Computed values

formula; symmetry; case; theory; calculated lowest direct bandgap [eV]; experiment
LuNbO6Pb2; P4/mmm, #123; -; HSE06; 2.243; -
As2Ca2OSr2; Imm2, #44; on the lattice of Sr2Ca2Sb2O; HSE06@PBE; 1.850; -
HfZrTiO6; Imm2; -; HSE06; 3.258; -
rocksalt AgCl; Fm-3m, #225; -1.5% biaxial strain in the (110) plane; PBE; 2.882; unstrained AgCl (Fm-3m): smallest direct gap = 5.15 eV